First-principles data

Q: What does DFT (r2SCAN) give for orthorhombic Co2Ge3Ni(001) surface (space group Cmmm) (slab: large)?
A: The meta-GGA (r2SCAN) adsorption energy for *H is -0.83 eV, the meta-GGA (r2SCAN) adsorption energy for *Cl is -1.13 eV and the r2SCAN-calculated ΔΔE_ads(H − Cl) is 0.30 eV.